Q: What does r2SCAN+rVV10 give for Ba2Sn3S8 [C2/m] (at 600 K)?
A: The 50% thermal conductivity accumulation frequency is 32 cm⁻¹ and the 90% thermal conductivity accumulation frequency is 92 cm⁻¹.